DFT results

[r2SCAN+rVV10] trimethylsilylated amorphous SiO₂ (2.1 OSi(CH3)3 nm⁻², 2.1 OH nm⁻²), etch step (*O)3Si(OSi(CH3)3) + H2O(g) → (*O)2Si(OH)(OSi(CH3)3) + *OH (H2O breaking the Si-O back bond), initial coordination shell of the reacting Si: 4 O at 1.59, 1.61, 1.65 and 1.65 Å, scissile bond 1.65 Å, supercell area 1.45 nm² (remark: one patch of a glass that a learned potential made; one site of one small amorphous model; charges from the smooth valence density): overall Bader (AIM) charge on the atoms of gas-phase origin at the TS geometry = -0.04 e, combined Bader charge of the atoms originally in the gas phase, with the products still adsorbed = -0.14 e
[r2SCAN+rVV10] pristine AlN(101̄0), etch step CF3I(g) → CF2 (on 1 Al) + F (on 1 Al) + I (on 1 Al), where the CF2 is held only through its F, with no bond from its C to the surface (CF3I breaking its C-I bond), in-plane cell area of 0.93 nm² (remark: charges from the smooth valence density): overall Bader (AIM) charge on the atoms of gas-phase origin at the TS geometry = -0.36 e
[r2SCAN+rVV10] m-HfO₂(1̄11) surface, adsorbate-free, reaction Si2H6 → SiH3* + SiH3* (dissociative adsorption), simulation cell of area 1.31 nm² (remark: charges from the smooth valence density): Q_Bader (gas-derived atoms, adsorbed products) = 0.30 e